Crystal & Space group & Method & Formation energy per atom [eV/atom] \\
\hline
MoSe4Te2V2 & P-6m2 & r2SCAN+rVV10 & -0.64 \\